First-principles data

Task: estimate the TASK result for a V_O–F complex near the o-Hf$_{0.5}$Zr$_{0.5}$O$_2$(100)/a-SiO$_2$ interface (d$_{int}$ = 5.7 Å (in a-SiO$_2$, from interface #1)) (remark: one site in one model; shallow levels aren't counted).
Answer: stable charge with the Fermi level at the VBM of orthorhombic Hf0.5Zr0.5O2 1 e and stable charge with the Fermi level at the CBM of orthorhombic Hf0.5Zr0.5O2 0.00 e